{"formula": "AlN(101̄0) with one OH on each surface Al atom and one H on each surface N atom", "case": "W atom (bonded to 6 F, and to O of the surface) of intact adsorbed WF6, adsorbed at an areal density of 1.08/nm²", "xc": "r²SCAN on r²SCAN+rVV10 geometries", "remark": "the surface is metastable, as it has a lower form; partly dissociated, with a bond stretched by over 18%; at best metastable, as a reacted form is lower; a bond of the surface opens; less sure, as electrons probably drifted into a level that the hole pulls down", "Bader atomic charge q(W) in the core-hole final state, hole charge counted [e]": 3.13, "gain in QTAIM electron population of the adsorbate due to the core hole (exaggerates the charge transfer)": 0.48}
{"formula": "W(110) (clean surface)", "case": "surface W atom (bonded to 10 W, and to C and Al of the adsorbate; 0.1 Å above the adsorbate-free surface's top heavy atom) beside the adsorbed product of the step AlMe* → Al* + Me* (earlier: AlMe3 monomer dissociates at its bond to Me, then the fragment gives Me to the face), adsorbed at an areal density of 0.88/nm²", "xc": "r²SCAN on r²SCAN+rVV10 geometries", "remark": "the product may have lower forms", "ground-state q_Bader(W) [e]": 0.13, "Bader atomic charge q(W) in the core-hole final state, hole charge counted [e]": -0.47}